First-principles data

InVO3 in R-3 by DFT (PBEsol) => maximum site-projected spin moment 1.551 μB, polycrystalline Poisson's ratio ν (Hill average) 0.375, polycrystalline longitudinal sound velocity 6.429 km s⁻¹, transverse elastic wave velocity in the polycrystal 2.878 km s⁻¹, ΘD (elastic) 430.6 K
InFeF6 in R-3 by DFT (r2SCAN) (remark: not the ground state) => maximum site-projected spin moment 4.194 μB